DFT results

| Compound | Symmetry | Case | Theory | Remark | Result |
|---|---|---|---|---|---|
| rhombohedral Pt5Cu6 | R-3m, no. 166 | - | r2SCAN | - | formation energy -0.16 eV per atom |
| rhombohedral Cu6Ge | R-3m, no. 166 | (02-21) surface | r2SCAN | - | surface energy 1.51 J/m² |
| hexagonal PrPt5 | P6/mmm, no. 191 | - | r2SCAN+rVV10 | - | density 16.87 g/cm³; energy above competing phases -63 meV/atom; states at Fermi level 0.66 per eV per atom |
| Ni6InAs | P4/mmm | - | r2SCAN | - | formation energy -0.10 eV per atom |
| tetragonal Hf2Be2In | P4/mbm, no. 127 | (201) surface | r2SCAN | - | work function 4.20 eV |
| monoclinic SrBiO2(NO3) | Cm, no. 8 | - | HSE06 | - | calculated least direct gap 3.51 eV; calculated band gap with spin-orbit coupling 3.27 eV |
| Sc4InN3 | P63/mmc | - | HSE06 | - | formation energy -1.69 eV per atom |
| hexagonal PrCuGe | P-6m2, no. 187 | - | r2SCAN | 4f moments left out | largest atomic moment 0.06 μB; magnetisation 0.04 T; size of the spin polarisation at Fermi level 40 % |
| orthorhombic K2ZnTiO4 | Pca21, no. 29 | - | HSE06 | - | volume 16.1 Å³ per atom |
| orthorhombic Mo16Ni31Sb | Fmm2, no. 42 | - | r2SCAN | - | volume 12.2 Å³ per atom |
| monoclinic Fe5Co4Ge | C2/m, no. 12 | (010) surface | r2SCAN | - | surface energy 2.41 J/m² |
| tetragonal Ti5Fe3 | P4/mmm, no. 123 | - | r2SCAN | the magnetic order is undecided | largest atomic moment 0.64 μB; magnetisation 0.04 T; size of the spin polarisation at Fermi level 9 %; lead of parallel spins over the best other order 1 meV per magnetic atom |